First-principles data

| Compound | Space group | Case | Theory | Remark | Energy of formation [eV per atom] | experiment |
|---|---|---|---|---|---|---|
| ordered Cs0.5Rb0.5I | R-3m | - | revPBE | doubtful: it includes the strain energy of another functional's geometry | -1.83 | - |
| GeSiSn | C2/m | - | DFT-PBEsol | - | 0.07 | - |
| Ga6Te3Se2S | - | sheet | PET-OMat-S (machine-learned potential) | - | -0.45 | - |
| CdLi3 | Fm-3m | - | r2SCAN+D3(BJ) | doubtful: it includes the strain energy of another functional's geometry | -0.17 | - |
| CdMgO6SnTi | R3 | - | DFT-PBE | doubtful: it includes the strain energy of another functional's geometry | -2.16 | - |
| MoN2Ta | P6_3/mmc | - | DFT-r2SCAN | - | -0.92 | - |
| As3Co2Ni2P | Pmm2 | - | LAK | doubtful: it includes the strain energy of another functional's geometry | -0.09 | - |
| monoclinic NaOH | P21/m | - | PBE+D4 | doubtful: it includes the strain energy of another functional's geometry | -1.37 | NaOH (rhombic, Cmcm): formation enthalpy -425 kJ/mol (298 K) |
| HgSSe7Zn7 | Pm | - | SevenNet-l3i5 (machine-learned potential) | - | -0.64 | - |
| ordered W0.5Mo0.5Te2 | Pmmn | 2D sheet, number of layers: 1 | DFT-r2SCAN | doubtful: it includes the strain energy of another functional's geometry | -0.18 | - |
| GeSb2SeTe3 | R3m | - | PET-OMAD-S (machine-learned potential) | doubtful: it includes the strain energy of another functional's geometry | -0.13 | - |
| In2O7SiSn | Cm | - | SevenNet-0 (machine-learned potential) | - | -1.90 | - |
| Ni2Pt4Si3 | Amm2 | - | DFT-PBEsol | - | -0.63 | - |
| Au2Ge2Te5 | P-3m1 | - | PET-OMAD-S (machine-learned potential) | - | -0.07 | - |
| AlAsInP | R3m | - | DFT-PBE | doubtful: it includes the strain energy of another functional's geometry | -0.34 | - |
| SSeTe2Zn4 | Amm2 | - | DFT (LDA) | - | -0.47 | - |